r2SCAN run on Pd8Cu2S (space group No. 71) finished: mean Bader charge (Pd) = -0.04 e, mean Bader charge (Cu) = 0.28 e, mean Bader charge (S) = -0.25 e
r2SCAN run on Y2NiIr (space group P21/m) finished: mean Bader charge (Y) = 1.61 e, mean Bader charge (Ni) = -1.11 e, mean Bader charge (Ir) = -2.11 e
r2SCAN run on Ba2Sr7 (space group No. 162) finished: mean Bader charge (Ba) = 0.23 e, mean Bader charge (Sr) = -0.07 e
r2SCAN+rVV10 run on OsBrCl3 (space group No. 14) finished: mean Bader charge (Os) = 1.38 e, mean Bader charge (Br) = -0.24 e, mean Bader charge (Cl) = -0.38 e
r2SCAN run on Gd2YMg3AuGa2 (space group No. 38) finished: mean Bader charge (Gd) = 1.35 e, mean Bader charge (Y) = 1.55 e, mean Bader charge (Mg) = 1.38 e, mean Bader charge (Au) = -3.36 e, mean Bader charge (Ga) = -2.51 e
r2SCAN run on WPd6Pt2 (space group No. 12) finished: mean Bader charge (W) = 1.36 e, mean Bader charge (Pd) = -0.09 e, mean Bader charge (Pt) = -0.42 e
r2SCAN+U run on Co3(P2O7)2 (space group No. 14) finished: mean Bader charge (Co) = 1.73 e, mean Bader charge (P) = 3.88 e, mean Bader charge (O) = -1.48 e
r2SCAN run on chalcopyrite NaPN2 (space group I-42d) finished: mean Bader charge (Na) = 0.85 e, mean Bader charge (P) = 3.61 e, mean Bader charge (N) = -2.23 e
r2SCAN+rVV10 run on La3AlVSe7 (space group No. 173) finished: mean Bader charge (La) = 1.86 e, mean Bader charge (Al) = 2.24 e, mean Bader charge (V) = 1.19 e, mean Bader charge (Se) = -1.29 e
r2SCAN run on MgAg4In (space group No. 12) finished: mean Bader charge (Mg) = 1.57 e, mean Bader charge (Ag) = -0.45 e, mean Bader charge (In) = 0.24 e
r2SCAN run on LiScAgIn (space group No. 216) finished: mean Bader charge (Li) = 0.84 e, mean Bader charge (Sc) = 1.44 e, mean Bader charge (Ag) = -1.43 e, mean Bader charge (In) = -0.85 e
r2SCAN+rVV10 run on Gd10C4Cl17 (space group No. 2) finished: mean Bader charge (Gd) = 1.85 e, mean Bader charge (C) = -1.43 e, mean Bader charge (Cl) = -0.75 e
r2SCAN+U run on Cs3MnF6 (space group No. 139) finished: mean Bader charge (Cs) = 0.92 e, mean Bader charge (Mn) = 2.04 e, mean Bader charge (F) = -0.80 e
r2SCAN+U+rVV10 run on Pb2NiCl6 (space group No. 14) finished: mean Bader charge (Pb) = 1.38 e, mean Bader charge (Ni) = 1.16 e, mean Bader charge (Cl) = -0.65 e
r2SCAN+rVV10 run on Bi2MnSe4 (space group No. 227) finished: mean Bader charge (Bi) = 1.19 e, mean Bader charge (Mn) = 1.15 e, mean Bader charge (Se) = -0.88 e
r2SCAN+rVV10 run on C16H14ClNO (space group No. 4) finished: mean Bader charge (C) = 0.05 e, mean Bader charge (H) = 0.06 e, mean Bader charge (O) = -0.74 e, mean Bader charge (N) = -0.58 e, mean Bader charge (Cl) = -0.27 e
r2SCAN run on PdAu2 (space group R-3m) finished: mean Bader charge (Pd) = 0.04 e, mean Bader charge (Au) = -0.02 e
r2SCAN+rVV10 run on C19H12INO (space group No. 4) finished: mean Bader charge (C) = 0.01 e, mean Bader charge (H) = 0.08 e, mean Bader charge (O) = -0.61 e, mean Bader charge (N) = -0.67 e, mean Bader charge (I) = 0.11 e
r2SCAN+rVV10 run on CaAgCl4 (space group No. 109) finished: mean Bader charge (Ag) = 0.87 e, mean Bader charge (Ca) = 1.61 e, mean Bader charge (Cl) = -0.62 e
r2SCAN+rVV10 run on W2TeSe3 (space group Pm) finished: mean Bader charge (W) = 1.04 e, mean Bader charge (Te) = -0.28 e, mean Bader charge (Se) = -0.60 e
r2SCAN+rVV10 run on Ba2Pd2SbAs (space group P-6m2) finished: mean Bader charge (Ba) = 1.32 e, mean Bader charge (Pd) = -0.63 e, mean Bader charge (Sb) = -0.48 e, mean Bader charge (As) = -0.89 e
r2SCAN run on Tm3Ir3Ga8 (space group Immm) finished: mean Bader charge (Tm) = 1.64 e, mean Bader charge (Ir) = -1.30 e, mean Bader charge (Ga) = -0.13 e
r2SCAN run on Ti4CSb (space group No. 15) finished: mean Bader charge (Ti) = 0.98 e, mean Bader charge (C) = -2.37 e, mean Bader charge (Sb) = -1.55 e
r2SCAN+rVV10 run on NaTlCaBr6 (space group P-31c) finished: mean Bader charge (Na) = 0.88 e, mean Bader charge (Tl) = 1.18 e, mean Bader charge (Ca) = 1.56 e, mean Bader charge (Br) = -0.60 e